Computed values

Crystal	Case	Method	Remark	d(Zn_ads–Mo_surf), shortest [Å]	d(C_ads–Mo_surf), shortest [Å]	d(H_ads–Mo_surf), shortest [Å]	Longest intra-adsorbate Zn-C bond length [Å]	r_max(C–C), adsorbate-internal bonds [Å]	Carbon–hydrogen bond length in the adsorbate [Å]
Zn(C2H5)2(ads) on Mo(110) with an initial acetylacetonate coverage of 2.3 per nm²	1.75 nm² cell, acac: acetylacetonate	rev-vdW-DF2	it may split as it lands; the layer has a lower arrangement that the search missed	2.75	2.31	2.04	2.21	1.53	1.16